Simulation summary

[ωB97M-V//ωB97X-D3(BJ)] gaseous Zr(NH2)2(NMe2)⁻, anion of: diamido(dimethylamido)zirconium: GS spin multiplicity = 1
[ωB97M-V//PBE0-D3(BJ)] gaseous CBr3: multiplicity of the most stable spin state = 2
[ωB97M-V//ωB97X-D3(BJ)] gaseous TiCpBr, name: bromo(cyclopentadienyl)titanium: GS spin multiplicity = 3
[ωB97M-V//ωB97X-D3(BJ)] gaseous HfMeF⁻, anion of: fluoro(methyl)hafnium: GS spin multiplicity = 2
[ωB97M-V//PBE0-D3(BJ)] gaseous Pt(CH2CHCH2)2: ground-state spin degeneracy, 2S+1 = 1
[ωB97M-V//ωB97X-D3(BJ)] gaseous MoMe(CO)2⁺, cation of: dicarbonyl(methyl)molybdenum: GS spin multiplicity = 3
[ωB97M-V//ωB97X-D3(BJ)] gaseous RhBr2⁻, anion of: rhodium dibromide: GS spin multiplicity = 3
[ωB97M-V//ωB97X-D3(BJ)] gaseous BCl(NEt2)⁺, cation of: chloro(diethylamido)boron: GS spin multiplicity = 1
[ωB97M-V//ωB97X-D3(BJ)] gaseous VOBr2⁺, cation of: dibromooxovanadium: GS spin multiplicity = 1
[ωB97M-V//ωB97X-D3(BJ)] gaseous TiH2Cl⁺, rearranged, cation of: chlorodihydridotitanium: GS spin multiplicity = 3
[ωB97M-V//PBE0-D3(BJ)] gaseous Mo(CO)6: multiplicity of the most stable spin state = 1
[ωB97M-V//ωB97X-D3(BJ)] gaseous ZrCp(NMe2)2⁻, anion of: (cyclopentadienyl)bis(dimethylamido)zirconium (remark: a ground state's spin is unsure; more diffuse functions might bind the anion more; the ion is at best metastable): GS spin multiplicity = 1
[ωB97M-V//ωB97X-D3(BJ)] gaseous Os(OH)⁻, anion of: hydroxoosmium: GS spin multiplicity = 5
[ωB97M-V//ωB97X-D3(BJ)] gaseous GaMe(NCO)⁻, anion of: (isocyanato)(methyl)gallium: GS spin multiplicity = 1
[ωB97M-V//ωB97X-D3(BJ)] gaseous VI3⁻, anion of: vanadium triiodide: GS spin multiplicity = 4
[ωB97M-V//ωB97X-D3(BJ)] gaseous SiH(OSiH3), name: hydrido(siloxo)silicon: GS spin multiplicity = 1